Computed values

With HISS, we obtain for orthorhombic Sn₂Pb₂CGe₃ in Pmm2 a lowest ω_opt(Γ) (< 0 if imaginary) of 39.13 cm^-1.
With PBEsol, we obtain for trigonal Cu₂Ga₃ in P3̄m1 (ε_[0001] = +1.5%, uniaxial) a lowest ω_opt(Γ) (< 0 if imaginary) of 89.52 cm^-1.
With PET-MAD-S 1.6 (machine-learned potential), we obtain for orthorhombic Ga₃AsN₂ in Cmc2₁ a lowest ω_opt(Γ) (< 0 if imaginary) of 94.74 cm^-1.
Calculations on rhombohedral Ta₂AlC in R3m with PET-OMat-S (machine-learned potential) yield a lowest ω_opt(Γ) (< 0 if imaginary) of 129.5 cm^-1.
With rVV10, we obtain for Hg2AsI2 in P-1 (on the lattice of Hg2SbI2) a lowest ω_opt(Γ) (< 0 if imaginary) of 22.25 cm^-1.
Calculations on 10H-ZnS in P63mc (-2.4% biaxial strain in the (0001) plane, other dimensions held) with r2SCAN yield a lowest ω_opt(Γ) (< 0 if imaginary) of 27.09 cm^-1, an orientationally averaged electronic relative permittivity εr,∞ of 5.446, a zero-frequency electronic refractive index (directional average) of 2.334 and an optical anisotropy Δn (ne − no) of 0.031. In experiments on unstrained ZnS (sphalerite, F-43m), the electronic permittivity is 5.2. In experiments on unstrained ZnS (wurtzite, P63mc), the size of the birefringence is 0.004 (single crystal, at 1400 nm). In experiments on unstrained ZnS (zincblende, F-43m), the refractive index is 2.36 (single crystal, n0).
Calculations on InAl3P3As in P3m1 (on the lattice of InGa3P3As) with GFN1-xTB (tight binding) yield a lowest ω_opt(Γ) (< 0 if imaginary) of 44.33 cm^-1.
Calculations on rhombohedral HgO in R3m with r2SCAN yield a lowest ω_opt(Γ) (< 0 if imaginary) of 18.85 cm^-1.
With HSE06, we obtain for trigonal SnC₆Si in P3m1 a lowest ω_opt(Γ) (< 0 if imaginary) of 110.8 cm^-1.
With r2SCAN+rVV10, we obtain for orthorhombic WTiMo₂Te₈ in Pmm2 (under 1 GPa pressure) a lowest ω_opt(Γ) (< 0 if imaginary) of 26.65 cm^-1.
With GFN1-xTB (tight binding), we obtain for tetragonal Si₅CGe₄ in I4̄m2 a lowest ω_opt(Γ) (< 0 if imaginary) of 68.85 cm^-1.
Calculations on LaAlGe in I41md (on the lattice of LaNiGe) with PET-OMat-S (machine-learned potential) yield a lowest ω_opt(Γ) (< 0 if imaginary) of 99.72 cm^-1.